Calculated properties

Crystal; System; Theory; Remark; Lower limit of log10 of the uptake rate on Co(0001) over that on SiO2 (150 °C); Lower limit of log10 of the uptake rate on Co(0001) over that on SiO2 (250 °C); Lower limit of log10 of the uptake rate on Co(0001) over that on SiO2 (350 °C); Upper limit of log10 of the uptake rate on Co(0001) over that on SiO2 (150 °C); Upper limit of log10 of the uptake rate on Co(0001) over that on SiO2 (250 °C); Upper limit of log10 of the uptake rate on Co(0001) over that on SiO2 (350 °C)
bare Co(0001) versus amorphous SiO2 with 4.1 OH per nm²; "initial uptake of HfCl4 after the inhibitor ethanol (100 Pa; a full layer wherever it stays), precursor at 10 Pa"; transition-state theory on optB88-vdW//r²SCAN+rVV10 (no better than guessing on published processes); "r2SCAN+rVV10 missed its lab check on sticking probabilities; first steps on ideal surfaces, not a film's selectivity; one patch of a glass that a learned potential made; the limits are for a further step that takes 1 s or no time; the slab has a lower form; this approach missed its lab check on selectivity; uptake on Co(0001) is rough"; -10.5; -11.7; -12.4; -6.6; -6.2; -5.8